Formula & Symmetry & Theory & Remark & Energy of mixing from MoRh2 and WRh2 in the Cmcm structure [meV/atom] \\
\hline
ordered Mo$_{0.5}$W$_{0.5}$Rh$_2$ & P$\bar{1}$, No. 2 & HSE06 & doubtful: it includes the strain energy of another functional's geometry & -0.977 \\